transition-state theory on r2SCAN+rVV10 run on α-cristobalite SiO2(101) with 4.9 single silanols per nm², reaction O-AlCl2* + H → O-AlCl* + HCl (ligand's removal by a hydrogen atom; following O-H* + AlCl3 → O-AlCl2* + HCl; the grafted Al is bonded to one O and one OH of the surface), 1.63 nm² cell (remark: not checked against measurements) finished: log10 r (r in s⁻¹ per free site), from the gas phase at 1 Torr and 100 °C = -7.5, log10 r (r in s⁻¹ per free site), from the gas phase at 1 Torr and 200 °C = -4.8, log10 r (r in s⁻¹ per free site), from the gas phase at 1 Torr and 300 °C = -3.0, log10 r (r in s⁻¹ per free site), from the gas phase at 1 Torr and 400 °C = -1.8
transition-state theory on rev-vdW-DF2//r2SCAN+rVV10 run on clean Si(001)-2×1 with +1.5% in-plane biaxial strain, reaction PH3(g) → PH2* + H* (dissociative adsorption) at the two atoms of one dimer (bare Si and bare Si), periodic surface cell, 2.44 nm² (remark: r2SCAN+rVV10 missed its lab check on barriers) finished: log10 r (r in s⁻¹ per free site), from the gas phase at 1 Torr and 800 °C = 4.5, log10 r (r in s⁻¹ per free site), from the gas phase at 1 Torr and 1000 °C = 4.2, log10[k(400 °C)/s⁻¹], starting from the adsorbed state = 8.3, log10[k(600 °C)/s⁻¹], starting from the adsorbed state = 9.3, log10[k(800 °C)/s⁻¹], starting from the adsorbed state = 9.9, log10[k(1000 °C)/s⁻¹], starting from the adsorbed state = 10.3
transition-state theory on RPBE//r2SCAN+rVV10 run on H-terminated Si(110) except at the reaction site, reaction SiHCl3(g) → SiHCl2* + Cl* (dissociative adsorption; SiHCl2 goes to the Ge atom and Cl to the Si atom) at two bonded surface atoms (bare Si and bare Ge), periodic surface cell, 1.25 nm² (remark: r2SCAN+rVV10 missed its lab check on barriers) finished: log10 r (r in s⁻¹ per free site), from the gas phase at 1 Torr and 400 °C = -5.3, log10 r (r in s⁻¹ per free site), from the gas phase at 1 Torr and 600 °C = -3.8, log10 r (r in s⁻¹ per free site), from the gas phase at 1 Torr and 800 °C = -2.8, log10 r (r in s⁻¹ per free site), from the gas phase at 1 Torr and 1000 °C = -2.2